DFT results

crystal & case & functional & remark & result \\
\hline
adlayer of tmeda on Al-terminated NiAl(100) & 1.0 nm² cell, tmeda: tetramethylethylenediamine & rev-vdW-DF2 & not checked against measurements & adsorption energy per adsorbate averaged over the adlayer, 1.0 per square nanometre, negative if bound -1.74 eV; adsorption energy per adsorbate averaged over the adlayer, 2.0 per square nanometre, negative if bound -1.22 eV; adsorption energy per adsorbate averaged over the adlayer, 3.0 per square nanometre, negative if bound -1.11 eV \\
adlayer of NO on Al/Cu-terminated θ-CuAl2(101) & slab cell with a surface area of 1.41 nm² & RPBE//rev-vdW-DF2 & not checked against measurements; the surface itself rearranges & adsorption energy per adsorbate averaged over the adlayer, 4.3 per square nanometre, negative if bound -2.01 eV; adsorption energy per adsorbate averaged over the adlayer, 5.7 per square nanometre, negative if bound -1.89 eV \\
Al-terminated Ni2Al3(10-11) with an adlayer of AlF & slab cell with a surface area of 1.21 nm² & r2SCAN+rVV10//rev-vdW-DF2 & not checked against measurements & adsorption energy per adsorbate averaged over the adlayer, 0.8 per square nanometre, negative if bound -2.42 eV; adsorption energy per adsorbate averaged over the adlayer, 8.3 per square nanometre, negative if bound -2.46 eV; adsorption energy per adsorbate averaged over the adlayer, 10.8 per square nanometre, negative if bound -2.46 eV; adsorption energy per adsorbate averaged over the adlayer, 11.6 per square nanometre, negative if bound -2.44 eV; adsorption energy per adsorbate averaged over the adlayer, 12.4 per square nanometre, negative if bound -2.37 eV \\
CH3 adlayer on the Al/Cu-terminated (001) surface of η2-CuAl (axis setting b < c < a) & slab cell with a surface area of 1.23 nm² & r2SCAN+rVV10//rev-vdW-DF2 & not checked against measurements; the surface itself rearranges & adsorption energy per adsorbate averaged over the adlayer, 9.7 per square nanometre, negative if bound -1.75 eV \\
adlayer of chd on Al/Ru-terminated RuAl(110) & 1.77 nm² cell, chd: 1,3-cyclohexadiene & RPBE//rev-vdW-DF2 & not checked against measurements & adsorption energy per adsorbate averaged over the adlayer, 0.6 per square nanometre, negative if bound -0.73 eV; adsorption energy per adsorbate averaged over the adlayer, 1.1 per square nanometre, negative if bound -0.75 eV; adsorption energy per adsorbate averaged over the adlayer, 1.7 per square nanometre, negative if bound -0.68 eV; adsorption energy per adsorbate averaged over the adlayer, 2.3 per square nanometre, negative if bound -0.66 eV; adsorption energy per adsorbate averaged over the adlayer, 3.4 per square nanometre, negative if bound 0.28 eV; adsorption energy per adsorbate averaged over the adlayer, 3.9 per square nanometre, negative if bound 0.52 eV \\
NO overlayer on Rh(100) & slab cell with a surface area of 1.16 nm² & RPBE//rev-vdW-DF2 & - & adsorption energy per adsorbate averaged over the adlayer, 12.0 per square nanometre, negative if bound -1.74 eV; adsorption energy per adsorbate averaged over the adlayer, 13.8 per square nanometre, negative if bound -1.58 eV \\
MoO3 overlayer on Mo(321) & slab cell with a surface area of 1.11 nm² & optB88-vdW//rev-vdW-DF2 & not checked against measurements; lies above a mixture of thinner and denser layers in rev-vdW-DF2 & adsorption energy per adsorbate averaged over the adlayer, 4.5 per square nanometre, negative if bound -6.70 eV \\